DFT results

Within r2SCAN meta-GGA, the (100) surface of PdAu2In [I-4m2] (t_film = 8.2 Å) is found to have a work function φ of 4.61 eV.
A (11-20) film of ScVB4 (about 8 Å thick, with Ti for the outermost Sc) was studied in r2SCAN meta-GGA, where its work function φ equals 5.10 eV.
The (10-10) surface of Hf6PdGa2 [P-62m] (t_film = 13.5 Å) was studied in DFT (PBEsol), where its work function φ equals 4.16 eV.
The (110) surface of Y6AsN2S2 [C2/m] (t_film = 15.9 Å) was studied in DFT (PBEsol), where its work function φ equals 2.77 eV.
The (100) surface of trinickel aluminide (Ni3Al) [Pmmn] (t_film = 8.1 Å) was studied in DFT (PBEsol), where its work function φ equals 5.04 eV.
The (110) surface of Ta5Fe [P4/mmm] (t_film = 6.7 Å) was studied in DFT (PBEsol), where its work function φ equals 4.70 eV.
Within DFT (PBEsol), the (001) surface of ordered Zr0.6Ti0.4N [I4/mmm] (t_film = 11.1 Å) is found to have a work function φ of 2.18 eV.
Within HSE06 hybrid DFT, the (10-10) surface of ScZnIn [P-62m] (13.1 Å film) is found to have a work function φ of 4.00 eV.
Within r2SCAN+rVV10, the (100) surface of SrMg2Zn2 [I4/mmm] (t_film = 6.6 Å) is found to have a work function φ of 3.26 eV.
The (10-10) surface of Sc3PtZn3Si2 [P-62m] (t_film = 22.5 Å) was studied in DFT (PBEsol), where its work function φ equals 3.40 eV.
Within DFT-LDA, Sb replacing Te (Sb_Te) (next to 2 Nb and 1 V) in a sheet of Nb3VTe8 (12.5% Sb-doped) (remark: not the ground state; doubtful) is found to have a work function φ of 4.89 eV.
Within HISS, the (001) surface of Pt2Cu3 [P42/m] (t_film = 7.6 Å) is found to have a work function φ of 5.21 eV.